With HSE06, we obtain for near-interface C interstitial in the nitrided SiO<sub>2</sub>/4H-SiC(11-20) stack (0.9 Å into the 4H-SiC from interface 2, bonded to 1 O at charge +2, bonded to 1 N + 3 Si at charge -2) (remark: one site in one model; shallow levels aren't counted; includes a wider rearrangement of the stack; its depth differs with its charge) a lowest-formation-energy charge state with the Fermi level at the valence band edge of 4H-SiC of 2 e and an equilibrium defect charge with E<sub>F</sub> aligned to the bottom of the conduction band of 4H-SiC of -2 e.